Task: estimate the LAK on r2SCAN geometries result for an O atom (bonded to 3 In and 1 Zn; 3.58 Å from the defect) at an O vacancy holding one H (charge -1; as H on metal; the missing O was bonded to 2 In and 2 Zn; nearest metals Ga at 1.6 Å, In at 1.6 Å, Zn at 2.1 Å, Ga at 3.2 Å and Zn at 3.4 Å) in amorphous oxide with a metal composition of In:Ga:Zn = 3:1:1 (remark: such values missed their lab check; a learned potential made the glass; it may ionize in a larger cell; metals trap two of the electrons, and in HSE06 such forms are almost never as stable as charge +1).
Answer: ¹⁷O quadrupolar coupling constant C_Q 1.90 MHz

Task: estimate the r2SCAN with HSE06 band edges result for S at the C position (S(C)) in B4C (Cm) (2a site, 6-fold coordinated by B, average neighbour distance 1.74 Å, with elemental reservoirs) (remark: not checked against measurements).
Answer: formation energy (E_F = E_g/2) 4.07 eV and favored charge state for the Fermi level at the gap center 0.00 e

Task: estimate the r2SCAN result for the Ru interstitial (Ru(i)) in B-Nb2O5 (C2/c) (remark: the spin is unsure; a lower state may be missing).
Answer: local magnetic moment on the Ru atom in charge state +6, within its PAW sphere 1.36 μ_B, local magnetic moment on the Ru atom in charge state +5, within its PAW sphere 2.00 μ_B, local magnetic moment on the Ru atom in charge state +4, within its PAW sphere 1.48 μ_B and local magnetic moment on the Ru atom in charge state +3, within its PAW sphere 0.82 μ_B

Task: estimate the r2SCAN-D4//ωB97X-D3(BJ) result for the gas-phase dissociative electron attachment e⁻ + PhNMe2 → C8H10N⁻ (SMILES [CH2]N(C)c1ccccc1) + H (parent molecule: N,N-dimethylaniline) (remark: not checked against measurements).
Answer: 0 K thermochemical limit for the reaction 3.49 eV

Task: estimate the PBEsol on HSE06 geometries result for an O vacancy with added 2 H (charge +4; 1.1 Å into the amorphous Al2O3 from the interface; nearest its centre are O at 1.2 Å, Al at 1.5 Å and H at 1.8 Å) in a stack of amorphous InGa3Zn2O8 with an amorphous Al2O3 overlayer (remark: atoms' shifts narrowly missed their lab check; one small model of the interface; includes a wider rearrangement of the stack; atoms move off their sites; the passivant doesn't stay bonded at the defect).
Answer: defect-induced Zn 2p core-level binding-energy shift without final-state effects, for an individual atom 2.8 Å from the defect centre 1.24 eV, initial-state O 1s core-level shift (CLS) in binding energy due to the defect for a single atom at 3.4 Å from its centre (lower in value of 2 inequivalent sites there) 0.79 eV, initial-state contribution to the defect-induced O 1s binding-energy shift ΔE_B of an individual atom 3.4 Å from the defect center (algebraically higher of 2 distinct shifts at that distance) 2.63 eV, defect-induced Al 2p core-level binding-energy shift without final-state effects, for an individual atom 3.4 Å from the defect centre 0.59 eV, defect-induced O 1s core-level binding-energy shift without final-state effects, for an individual atom 3.5 Å from the defect centre 0.75 eV and defect-induced Al 2p core-level binding-energy shift without final-state effects, for an individual atom 3.5 Å from the defect centre 0.29 eV

Q: What does transition-state theory on RPBE give for the Ru monomer on a monolayer of Ir strained pseudomorphically to Cu(111) (remark: not checked against measurements; functionals disagree on its spin; the added element's arrangement is assumed; the prefactor is assumed, and may be tenfold off)?
A: The rate constant k_hop(25 °C) per path, easiest direction is 1.2e+07 s⁻¹, the rate constant k_hop(100 °C) per path, easiest direction is 2.1e+08 s⁻¹, the rate constant k_hop(250 °C) per path, easiest direction is 5.9e+09 s⁻¹ and the rate constant k_hop(400 °C) per path, easiest direction is 4.1e+10 s⁻¹.

Q: What does transition-state theory with Eckart tunneling on PBE0-D3(BJ)//ωB97X-D3(BJ) give for the gas-phase reaction CH3CH2SH + Si(OCH3)(OSiH3)3 → Si(OH)(OSiH3)3 + CH3CH2SCH3 (second reactant: a molecular model of a methoxy group; surface modeled: silica) (remark: not checked against measurements)?
A: The common logarithm of the high-pressure limiting rate coefficient in cm³ molecule⁻¹ s⁻¹ at 100 °C is -53.5, the common logarithm of the high-pressure limiting rate coefficient in cm³ molecule⁻¹ s⁻¹ at 200 °C is -45.6, the common logarithm of the high-pressure limiting rate coefficient in cm³ molecule⁻¹ s⁻¹ at 300 °C is -40.4 and the common logarithm of the high-pressure limiting rate coefficient in cm³ molecule⁻¹ s⁻¹ at 400 °C is -36.8.

Q: What does r2SCAN give for a free-standing 1.82 nm thick (110) film of NiAl (Pm-3m) (9-atomic-layer slab, ordered O adsorption on the top side at a coverage of 8.6 × 10¹⁴ atoms/cm²) (remark: this method missed its lab check on elements' work functions)?
A: The (Φ_top + Φ_bottom)/2 is 5.26 eV.

Q: What does r2SCAN+rVV10 give for t-Hf0.5Zr0.5O2 (space group P42/nmc) co-doped with 6.25% Gd and 3.12% Si on cation sites plus 1.56% compensating V_O per O site (zero pressure, one Zr15Hf14Gd2SiO63 SQS)?
A: The V per cation is 33.41 Å³.

Task: estimate the optB88-vdW//rev-vdW-DF2 result for Ta(CH3)Cl adsorbed on N-terminated ε-TaN(10-11) (remark: the same calculation in rev-vdW-DF2 missed its lab check).
Answer: ΔE_form (ref. Ta(s), CH4(g), HCl(g), H2(g)) -1.88 eV

Task: estimate the r2SCAN+rVV10 result for polar o-ZrO2 co-doped on the cation sublattice with Gd (6.25%) and Ta (6.25%) (zero pressure, one Zr28Gd2Ta2O64 SQS).
Answer: V per cation 34.13 Å³ and ⟨δ_polar⟩ of the anions from fluorite sites 0.286 Å

Task: estimate the r2SCAN with HSE06 band edges result for the Ru interstitial (Ru(i)) in ferroelectric LiTaO3 (remark: a lower state may be missing; less sure for a partly filled d or f shell; an unsure finite-size correction; the carriers may be the host's own; a charge may not be stable; the host's gap is unsure).
Answer: (+6/+5) thermodynamic transition level above the valence band edge 0.47 eV and (+6/+5) thermodynamic transition level below the conduction band edge 4.97 eV

Q: What does r2SCAN on rescaled RPBE geometries give for the N interstitial (N(i)) in Co (P63/mmc) (ferromagnetic state, energetically preferred site, 6-fold Co-coordinated N, NH3 as N source and H2 as by-product) (remark: the same calculation in RPBE missed its lab check on heats of solution; this functional tends to overestimate metals' moments)?
A: The solution energy without ZPE correction is 1.73 eV and the dissolution energy with RPBE zero-point correction is 1.31 eV.

Q: What does PBEsol (partly with r2SCAN force constants) + T-matrix and Boltzmann transport give for Hf at the Al position (Hf(Al)) in 2H-AlN (charge state +1, free-carrier scattering neglected, defect concentration 1 × 10²⁰ cm⁻³) (remark: the same calculation in r2SCAN missed its lab check on dopants that give free carriers)?
A: The mode-averaged phonon scattering rate at 2 THz due solely to defect-induced mass disorder is 8.2 ns⁻¹, the mode-averaged phonon scattering rate at 3 THz due solely to defect-induced mass disorder is 160 ns⁻¹, the mode-averaged phonon scattering rate at 4 THz due solely to defect-induced mass disorder is 440 ns⁻¹, the mode-averaged phonon scattering rate at 6 THz due solely to defect-induced mass disorder is 74 ns⁻¹, the mode-averaged phonon scattering rate at 8 THz due solely to defect-induced mass disorder is 65 ns⁻¹ and the mode-averaged phonon scattering rate at 12 THz due solely to defect-induced mass disorder is 72 ns⁻¹.

Q: What does PBE0-D3(BJ)//ωB97X-D3(BJ) give for gaseous ReO2(NMe2) (name: (dimethylamido)dioxorhenium) (remark: not checked against measurements)?
A: The vertical ionisation energy (VIE) is 8.32 eV, the AIE is 8.25 eV, the vertical electron affinity is 0.62 eV, the adiabatic electron affinity E_ea is 1.31 eV and the anion vertical detachment energy is 2.30 eV.

Q: What does ωB97M-V//ωB97X-D3(BJ) give for RuH(CO)3⁻ formation from gaseous RuH(CO)4 by electron-induced dipolar dissociation with loss of CO⁺ (remark: not checked against measurements)?
A: The 0 K thermochemical limit for the reaction is 13.53 eV.

Q: What does r2SCAN with HSE06 band edges give for the N interstitial (N(i)) in cubic perovskite SrTiO3 (remark: a lower state may be missing; the host's gap is unsure)?
A: The (+3/+2) thermodynamic transition level above the valence band edge is 1.21 eV, the (+3/+2) thermodynamic transition level below the conduction band edge is 2.12 eV, the (0/−1) thermodynamic transition level above the valence band edge is 2.15 eV and the (0/−1) thermodynamic transition level below the conduction band edge is 1.18 eV.

Q: What does one-shot HSE06 on r2SCAN+rVV10 orbitals and geometries give for a polar o-phase (Pca21) ZrO2 (001) film with 6 layers of metal ions and vacuum on both sides (c as polar axis, positive polar surface functionalized with OH⁻ and negative one with H⁺, areal density 1 per 27 Å² each) (remark: not checked against measurements; sensitive to the arrangement of H; the k-mesh can miss a band edge)?
A: The bulk-referenced electron affinity (positive polarization face) is 1.92 eV and the electron affinity (EA) based on the bulk conduction band edge, on the face with negative polarisation charge is 1.94 eV.

Task: estimate the harmonic transition-state theory on RPBE//rev-vdW-DF2 result for the reaction Ru(C2H5)Cp(CO)2* → Ru(cyclo[CCHCHCHCH])(C2H5)(CO)2* + H* on Ru(10-11).
Answer: log10(k_f/s⁻¹) at 200 °C 8.9, log10(k_f/s⁻¹) at 300 °C 9.5, log10(k_f/s⁻¹) at 400 °C 10.0 and log10 of the reaction probability per gas-surface collision at 300 °C -4.2

Q: What does rev-vdW-DF2 give for Ni12P5 (I4/m) (remark: has imaginary modes)?
A: The nearest-neighbor Ni-Ni distance is 2.515 Å and the closest Ni-P contact is 2.212 Å.

Task: estimate the optB88-vdW//r2SCAN+rVV10 result for the reaction N-H* + SiH3Me → N-SiH2Me* + H2 (SiH3Me = methylsilane) on amorphous Si2N2O functionalized with NH2 at 1.7/nm², OH at 3.4/nm² and NH at 3.4/nm² (1.18 nm² surface unit cell) (remark: r2SCAN+rVV10 missed its lab check on barriers; its edge-sharing tetrahedra may be unusually reactive; one patch of a glass that a learned potential made; the slab has a lower form).
Answer: activation energy E_a referenced to the adsorbed state 1.54 eV and apparent barrier (transition state vs. separated reactants) 1.05 eV

Task: estimate the RPBE on r2SCAN+rVV10 geometries result for a shorted capacitor of polar (Pca21) Hf0.5Zr0.5O2 (001) between Rh(110) electrodes (8 cation planes thick, ordered alloy, fcc Rh strained to fit the film, abrupt single-domain model, polarization counted from cubic fluorite, polarized from bottom to top, with one O vacancy in the outermost layer at the top interface, one per 79 Å², neutral cell) (remark: not checked against measurements).
Answer: VFE (uncorrected, relative to O2 at 0 K) 3.29 eV

Task: estimate the B2GP-PLYP-D3(BJ)//ωB97X-D3(BJ) result for gaseous OsO4 (name: osmium tetroxide) (remark: not checked against measurements; the double hybrid and the other functionals disagree; spin-contaminated).
Answer: AIE 13.09 eV

Task: estimate the HSE06 result for tetragonal P42/nmc HfO2 with C substituting 3.12% of the cations (zero pressure, one Hf31CO64 SQS) (remark: the same calculation in r2SCAN+rVV10 missed its lab check; the tetragonal cell is distorted, and is tetragonal only on average).
Answer: direction-averaged clamped-strain static permittivity 28.6, smallest principal component of the clamped static dielectric tensor 18.9, median principal value of the static relative permittivity tensor, constant strain 30.6 and highest principal static relative permittivity at constant strain 36.3

Task: estimate the HSE06 on r2SCAN geometries result for an O atom (neighbours Ga at 2.06 Å (which has 4 O), In at 2.12 Å (6 O), In at 2.27 Å (5 O), In at 2.29 Å (7 O); 3.04 Å from the defect) at an O vacancy (charge +1; the missing O was bonded to 1 In and 2 Ga; nearest metals Ga at 1.7 Å, Ga at 1.8 Å, In at 2.5 Å, In at 3.5 Å and In at 3.8 Å) in amorphous indium gallium oxide with an atomic In:Ga ratio of 1:1 (remark: a learned potential made the glass; this form is never the stable one in HSE06).
Answer: s-projected atomic spin population (PAW sphere) 0.005 electrons and p contribution to the atom's net spin in its projector augmented-wave (PAW) sphere 0.050 electrons

Task: estimate the r2SCAN on r2SCAN+rVV10 geometries result for a free-standing (111) film of 5 cation layers cut from monoclinic (P21/c) HfO2 (at -3% biaxial strain, bare) (remark: not checked against measurements).
Answer: surface energy (mean of both faces, relative to the equally strained crystal) 1.4 J/m^2, E − E_bulk(monoclinic P21/c, unstrained) 478.4 meV per cation, bulk energy change from the unstrained monoclinic (P21/c) phase to the parent crystal at the slab's strain 87.2 meV per cation and unsigned vacuum potential jump ΔV_vac between opposite faces 0.00 eV

Q: What does PBEsol on r2SCAN+rVV10 geometries give for a shorted capacitor of wurtzite AlN (0001) between O-ended IrO2(101) electrodes (8 cation planes thick, rutile IrO2 strained to fit the film, single domain, polarized from bottom to top, with one N moved from the film's outermost layer into the electrode at the top interface, one per 50 Å², neutral cell) (remark: not checked against measurements; an electrode reconstructed; the vacancy moved or changed its form; the defect is spread over several sites)?
A: The energy change on moving that nitrogen atom into the electrode is -0.66 eV.

Task: estimate the ωB97M-V//PBE0-D3(BJ) result for the gas-phase reaction TaMe4 → TaMe3 + Me (remark: spin-contaminated; a ground state's spin is unsure).
Answer: enthalpy of bond dissociation at 298 K 300.7 kJ mol⁻¹, Gibbs free energy change of the reaction at 298 K and 1 bar 255 kJ mol⁻¹, Gibbs free energy change of the reaction at 500 K and 1 bar 223 kJ mol⁻¹ and Gibbs free energy change of the reaction at 700 K and 1 bar 191 kJ mol⁻¹

Task: estimate the HISS result for N_O in amorphous In-Ga-Zn-O (In:Ga:Zn = 2:2:1) (O site, original bond lengths 1.89 Å (Ga), 2.08 Å (In), 2.09 Å (In)) (remark: a learned potential made the glass; not checked against measurements, and a related check on crystals missed; one site in one model).
Answer: (+1/−1) thermodynamic transition level below the conduction band edge 0.92 eV and (+1/−1) thermodynamic transition level above the valence band edge 2.59 eV

Task: estimate the HSE06 on r2SCAN geometries result for an In atom (bonded to 5 O; to 6 O without the defect; 2.47 Å from the defect) at an O vacancy (charge +2; the missing O was bonded to 2 In and 2 Zn; nearest metals Zn at 2.2 Å, Zn at 2.4 Å, In at 2.5 Å, In at 2.7 Å and Ga at 2.9 Å) in amorphous oxide with a metal composition of In:Ga:Zn = 2:1:1 (remark: such values missed their lab check, which had only other elements; a learned potential made the glass; includes a lasting rearrangement of the glass).
Answer: ¹¹⁵In NQCC (C_Q) 341 MHz

Q: What does harmonic transition-state theory on RPBE//rev-vdW-DF2 give for the reaction HBr* → Br* + H* on Mo(110) precovered with 8.0 N per nm² (1.12 nm² cell) (remark: the layer rearranges into a higher form than its reference, and a lower one may exist; the barrier may be far too high, as the top wasn't joined to the reactant; no saddle, as the path falls straight to the products)?
A: The common logarithm of the rate constant of the back reaction in s⁻¹ per site, at 300 °C and unit coverages is 2.1.

Task: estimate the RPBE on r2SCAN geometries result for the superlattice intrinsic stacking fault on (111) in Ni3Ga (Pm-3m) (displacement vector 1/3[-1-12]) (remark: the same calculation in r2SCAN missed its lab check).
Answer: fault energy per unit area -24.1 mJ/m²